DyFeGe (Pnma)
functional: DFT (PBE)
cell volume per atom: 18 Å^3/atom

VTa (P-3m1)
functional: PET-OMat-S (machine-learned potential)
cell volume per atom: 16 Å^3/atom